Simulation summary

Q: What does r2SCAN on HSE06 geometries give for gallium on the nitrogen site in α-GaN (charge -1, spin 1/2, about Cs symmetry, nucleus: N with 4 Ga at 1.92 to 1.96 Å, 3.28 Å from the atom with the most spin, mean of 4 alike) (remark: in a test radical the isotropic part was over 25% off the all-electron value)?
A: The ¹⁴N isotropic hyperfine coupling constant is 18.0 MHz and the ¹⁴N dipolar HFCC A_dip (A∥ = A_iso + 2A_dip) is 2.71 MHz.

Q: What does HSE give for the carbon–carbon complex (C_{Si}–C_{N}) in β-Si3N4 (charge +2, spin 1/2, on the N site with 3 Si at a mean 1.73 Å, about Cs symmetry, nucleus: N with 1 C at 1.36 Å and 2 Si at 1.80 to 1.86 Å, 2.4 Å from the atom with the most spin, mean of 2 alike)?
A: The ¹⁴N isotropic hyperfine coupling constant is 11.3 MHz, the ¹⁴N dipolar HFCC A_dip (A∥ = A_iso + 2A_dip) is 1.25 MHz, the C_Q(¹⁴N) is 2.45 MHz, the asymmetry of the EFG tensor is 0.34, the net spin within the atom's Voronoi cell is 0.023 electrons and the N_s↑ − N_s↓ in the atom's PAW sphere is 0.004 electrons.

Task: estimate the PBEsol on HSE06 geometries result for P on Al's site in wurtzite AlN (P63mc) (charge +1, spin 1/2, about Cs symmetry, nucleus: N with 1 P at 1.75 Å and 3 Al at 1.93 to 1.96 Å, 1.75 Å from the atom with the most spin) (remark: this charge is never the stable one).
Answer: ¹⁴N isotropic hyperfine coupling constant 51.9 MHz, ¹⁴N dipolar HFCC A_dip (A∥ = A_iso + 2A_dip) 2.84 MHz, C_Q(¹⁴N) 2.23 MHz and net spin within the atom's Voronoi cell 0.084 electrons

Q: What does DD-PBE0 on HSE06 geometries give for Zn on Si's site in Si2N2O (Cmc21) (charge -1, spin 1/2, about C1 symmetry, nucleus: N with 3 Si at 1.72 to 1.73 Å, 2.72 Å from the atom with the most spin)?
A: The ¹⁴N isotropic hyperfine coupling constant is 2.57 MHz, the ¹⁴N dipolar HFCC A_dip (A∥ = A_iso + 2A_dip) is 2.43 MHz, the C_Q(¹⁴N) is -1.96 MHz and the net spin within the atom's Voronoi cell is 0.040 electrons.